| formula | space group | case | functional | remark | result |
|---|---|---|---|---|---|
| monoclinic HfO2, space group P21/c, with Y on 3.12% and V on 3.12% of cation sites | - | stress-free, one quasi-random Hf30YVO64 cell | LDA | not checked against measurements | shortest edge of the pseudocubic cell 5.046 Å; middle edge of the pseudocubic cell 5.141 Å; longest edge of the pseudocubic cell 5.210 Å |
| zircon-type HfSiO4 | - | Ti on the Hf site adjacent to N on the O site, charge 0, spin 1/2, about Cs symmetry, nucleus: Hf with 7 O at 2.10 to 2.28 Å and 1 N at 2.31 Å, 2.31 Å from the atom with the most spin | DD-PBE0 on HSE06 geometries | - | net spin on the atom (in its Voronoi cell) -0.009 electrons |
| hydroxylated monoclinic HfO2 (-111) facet with 2.3 terminal OH and 2.3 μ-OH groups per nm² | - | C atom (in C16H40N4Ta; bonded to 3 H and C; one of 9 alike) of reacted Ta(NtBu)(NEt2)3 (turned into C16H40N4Ta (with H from the slab, on O)), coverage 0.57 per nm² | PBEsol ΔSCF on r²SCAN+rVV10 geometries | its lab check passed, but had no case like this; other products may be lower | core-level C 1s binding energy (from the vacuum level of the adsorbate-free surface, calibrated to one measured line) 289.84 eV |
| Si0.5Ge0.5(100) p(2×2), clean, with buckled (asymmetric) dimers | - | etch step (*Ge)2(*SiF)GeF → the surface without it + GeF2(g) (GeF2 leaving, with its neighbour's F; once the site has reacted with 1 F2), 1.22 nm² cell | RPBE//r²SCAN+rVV10 | not checked against measurements; for the first to leave a perfect terrace; it's only for a move to another site; one random arrangement of the alloy; other bonds change too | reaction energy (to the adsorbed products, before desorption) 3.05 eV |
| clean (110) surface of In0.5Ga0.5As | - | surface Ga atom (bonded to 3 As, and to O of the adsorbate; 0.6 Å below the adsorbate-free surface's top heavy atom) beside intact adsorbed MeOH, coverage 0.69 per nm² | r²SCAN on r²SCAN+rVV10 geometries | the alloy is an ordered stand-in | Bader charge of Ga (ground state) 0.85 e; Bader charge of Ga (with the core hole, counting its charge) 0.80 e |
| β-Si3N4 | No. 176 | N-site vacancy adjacent to C on the N site, on the N site with 3 Si neighbours at a mean 1.74 Å and the N site with 3 Si neighbours at a mean 1.74 Å, net spin 0 μB at charge -2 and 1 μB at charge -3 | r2SCAN | the pair isn't bound at some charges; such values missed their lab check | emission width at 0 K (hole capture at charge -3) 0.59 eV |
| reaction SiH3CH3* → CH3* + SiH3* on Si-terminated CoSi2(111) precovered with 1.3 iPr-amd per nm² | - | 1.49 nm² cell, iPr-amd: N,N'-diisopropylacetamidinate | optB88-vdW//rev-vdW-DF2 | not checked against measurements | reaction energy (each species adsorbed separately) -0.34 eV |
| the reaction Si3H8* → SiH3SiH2SiH2* + H* on Si-terminated TaSi2(10-12) precovered with 6.5 I per nm² | - | 1.53 nm² cell | harmonic transition-state theory on r²SCAN+rVV10//rev-vdW-DF2 | the same calculation in rev-vdW-DF2 missed its lab check on clean surfaces' barriers; the surface itself rearranges; an adsorbed state may be short-lived; the search may have missed a lower arrangement of the layer; the barrier may be far too high, as the top wasn't joined to the reactant; no saddle, as the path falls straight to the products; further bonds break past the saddle | log10 of the backward rate constant in s⁻¹ (300 °C, per site at unit coverages) 6.7 |
| a-Si2N2O with 1.7 NH2/nm², 3.4 OH/nm² and 3.4 NH/nm² | - | I atom (bonded to Hf; accepting an H bond from N; one of 3 alike) of intact adsorbed HfI4, coverage 0.85 per nm² | PBEsol ΔSCF on r²SCAN+rVV10 geometries | its lab check passed, but had no case like this; one small patch, and a learned potential made the glass; the surface is metastable, as it has a lower form; a bond of the surface opens | core-level I 3d5/2 binding energy (from the vacuum level of the adsorbate-free surface, calibrated to one measured line) 623.82 eV |
| aqueous [Mg(C4H3O6)(H2O)4]⁻ | - | octahedral, singlet, ligand bound by 1 alcohol O and 1 alcohol OH, protonated at coordinated alcohol O; ligand, in any protonation state: L-tartrate | B3LYP-D4/C-PCM with no outer waters | - | bond length from Mg to the ligand's alcohol O 1.986 Å; bond length from Mg to the ligand's alcohol OH 2.160 Å; shortest bond length from Mg to water 2.085 Å; longest bond length from Mg to water 2.115 Å |
| the reaction TaH(NH3)Cp2* → Ta(NH3)Cp2* + H* on N-terminated ε-TaN(10-11) | - | - | r²SCAN+rVV10//rev-vdW-DF2 | the same calculation in rev-vdW-DF2 missed its lab check; an adsorbate's ring lies on the surface, and has nearly left its metal; the barrier may be far too high, as the path may not begin at the reactant's lowest pose | activation barrier from the adsorbed reactant 0.54 eV |
| non-crystalline In-Ga oxide of metal composition In:Ga = 2:1 | - | In atom (bonded to 5 O; to 6 O without the defect; 2.36 Å from the defect) at interstitial H (charge -1; as a hydroxyl; nearest metals In at 2.4 Å, Ga at 2.4 Å, In at 2.6 Å, In at 2.6 Å and In at 3.1 Å) | r2SCAN | such values missed their lab check, which had only other elements; a learned potential made the glass; metals trap two of the electrons, and in HSE06 such forms are almost never as stable as charge +1; includes a lasting rearrangement of the glass; the sign means little, as η is near 1 | quadrupole coupling C_Q of ¹¹⁵In 152 MHz; field-gradient asymmetry η 0.93 |
| gas-phase reaction Ta(CH3O)Cl4 + CH3OH → Ta(CH3O)2Cl3 + HCl | - | - | r²SCAN-D4//ωB97X-D3(BJ) | the same calculation in ωB97M-V missed its lab check on activation energies | activation enthalpy at 298 K (from separated reactants, singlet path) -22.2 kJ/mol |
| gaseous Ru(allyl)2(cod) | - | name: bis(allyl)(1,5-cyclooctadiene)ruthenium | G0W0@ωB97X-D3(BJ)//ωB97X-D3(BJ) | not checked against measurements | binding energy of occupied level 25 (counted from the highest, with levels of like energy grouped) 18.3 eV; binding energy of occupied level 26 (counted from the highest, with levels of like energy grouped) 18.4 eV; binding energy of occupied level 27 (counted from the highest, with levels of like energy grouped) 19.3 eV; binding energy of occupied level 28 (counted from the highest, with levels of like energy grouped) 21.3 eV; binding energy of occupied level 29 (counted from the highest, with levels of like energy grouped) 21.8 eV; binding energy of occupied level 30 (counted from the highest, with levels of like energy grouped) 24.0 eV |
| interstitial O near the Al2SiO5/GaN(0001) interface | - | 0.0 Å into the amorphous Al2SiO5 from interface 2, the N face, (000-1), of GaN against Al2SiO5, bonded to 1 Al + 3 Ga at charge +2, bonded to 1 Ga + 2 Si at charge -2 | r2SCAN | one site in one model; a metastable level in HSE06; the same calculation in HSE06 missed its lab check | transition level above valence band of GaN (0/-1) 2.14 eV; transition level above valence band of GaN (-1/-2) 1.81 eV |
| rutile SnO2 | No. 136 | Bi on the Sn site, charge 0, spin 1/2, about D2h symmetry, nucleus: Sn with 6 O at 2.06 to 2.07 Å, 4.75 Å from the atom with the most spin, mean of 4 alike | r²SCAN on HSE06 geometries | the isotropic part lacks core polarization | isotropic ¹¹⁹Sn hyperfine coupling a -64.9 MHz; axial ¹¹⁹Sn hyperfine coupling b (A∥ = a + 2b) -0.15 MHz |
| amorphous WO3 | - | reaction W-O + HF → W-F + H-O of one molecule with one W-O bond, at one 1.94 Å bond picked as typical, with the attacked W bonded to 6 O, and the leaving O to 2 W at an angle of 121° to the bond | PBE0-D3(BJ) on r²SCAN+rVV10 geometries | a learned potential made the glass; its cells are open ones, with large voids | calculated gap of the cell at Γ (before the molecule comes) 4.34 eV; calculated gap of the cell at Γ (with the molecule beside it, before it reacts) 4.32 eV |
| amorphous In-Ga-Zn oxide (In:Ga:Zn = 1:4:1) | - | Ga atom (bonded to 4 O; 3.57 Å from the defect) at an O vacancy holding one H (charge -1; as H on metal; the missing O was bonded to 1 In, 1 Ga and 1 Zn; nearest metals Ga at 1.5 Å, In at 1.8 Å, Zn at 2.3 Å, In at 3.4 Å and Ga at 3.6 Å) | r2SCAN | such values missed their lab check; a learned potential made the glass; metals trap two of the electrons, and in HSE06 such forms are almost never as stable as charge +1 | quadrupole coupling C_Q of ⁷¹Ga 14.9 MHz; field-gradient asymmetry η 0.29 |
| amorphous In-Ga-Zn oxide (In:Ga:Zn = 5:1:6) | - | O atom (bonded to 1 In, 1 Ga and 2 Zn; 2.85 Å from the defect) at interstitial H (charge +1; as a hydroxyl; nearest metals Zn at 2.4 Å, Zn at 2.4 Å, In at 2.6 Å, Ga at 2.7 Å and In at 2.9 Å) | r2SCAN | such values missed their lab check; a learned potential made the glass | quadrupole coupling C_Q of ¹⁷O 1.98 MHz; field-gradient asymmetry η 0.82 |
| beta-Ga2O3 | - | F on the O site, threefold (two octahedral Ga neighbors) O site, charge +1 | HSE06 (partly with r²SCAN force constants) + T-matrix | not checked against measurements; the defect's scattering is probably a little low; a charged defect's resonance can depend on the cell's size | lowest resonant phonon-scattering frequency (sharp or broad, from the scattering phase shifts) 6.3 THz |
| monoclinic ZrO2 | No. 14 | As on the O site, on the O site with 3 Zr neighbours at a mean 2.09 Å, net spin 0 μB at charge +3 and 1 μB at charge +2, in a metastable form at charge +3 | HSE06 | it has rearranged away from the named sites; one charge is never the lowest (negative U); the host also self-traps holes; such values missed their lab check | emission width at 0 K (hole capture at charge +2) 0.41 eV |
| MgO | Fm-3m | Re on Mg's site, net spin 3 μB at charge +2 and 2 μB at charge +1 | HSE06 + one-dimensional multiphonon theory | from an extrapolated curve; other routes probably dominate; such values missed their lab check badly, and real capture can be far faster | direct multiphonon capture cross-section at 300 K (electron capture at charge +2) 3.3e-24 cm²; direct multiphonon capture cross-section at 150 K (electron capture at charge +2) 4.1e-24 cm²; direct multiphonon capture cross-section at 450 K (electron capture at charge +2) 5.5e-24 cm²; direct multiphonon capture coefficient at 300 K (electron capture at charge +2) 6.4e-17 cm³/s; activation energy of the capture cross-section near 300 K (electron capture at charge +2) 0.02 eV |
| a-In–Ga–Zn–O with cation ratio In:Ga:Zn = 2:1:2 | - | O atom (bonded to 1 In, 1 Ga and 2 Zn; to 1 Ga and 2 Zn without the defect; 2.96 Å from the defect) at an O vacancy holding two H (charge +2; as one H on metal and a hydroxyl; the missing O was bonded to 1 In, 1 Ga and 1 Zn; nearest metals Ga at 1.7 Å, In at 2.3 Å, Zn at 2.4 Å, In at 3.3 Å and Zn at 3.4 Å) | HSE06 on r²SCAN geometries | such values missed their lab check; a learned potential made the glass | quadrupole coupling C_Q of ¹⁷O -2.40 MHz |
| monoclinic Al7BN8 | No. 8 | Pt on the B site, an ordered alloy | r²SCAN with HSE06 band edges | spin-orbit coupling matters here, and is left out; less sure for a partly filled d or f shell; a charge may not be stable; an unsure finite-size correction; the host's gap may be too narrow | transition level above valence band (+3/+2) 0.04 eV; transition level below conduction band (+3/+2) 5.04 eV |